Calculated properties

Compound & Symmetry & Theory & Result \\
\hline
CaCo2SiB & I4mm & r2SCAN & ħω_p (intraband, unscreened) 3.95 eV; lowest principal unscreened plasma frequency 3.52 eV; position of the lowest plasmon resonance 14.44 eV; total solar absorptance of an opaque surface 50 %; light transmittance τ$_v$ of a 10 nm layer 38 %; hyperbolic bandwidth 0.00 eV \\
Al$_8$Zn$_2$Ni$_3$ & Cmmm, orthorhombic & r2SCAN & G 66.2 GPa; Young's modulus 165 GPa; Poisson's ratio (μ) 0.25; D$_{calc}$ 4.49 g/cc; modulus of hydrostatic compression 110 GPa; universal anisotropic index 0.42 \\